First-principles data

formula & space group & system & theory & incompressibility [GPa] \\
\hline
YScTi$_{4}$Co$_{2}$ & Pm & 1 + 1 superlattice & MACE-MPA-0 (machine-learned potential) & 82 \\
Ru$_{3}$Co$_{2}$Cu & P3m1 & - & MACE-MPA-0 (machine-learned potential) & 222 \\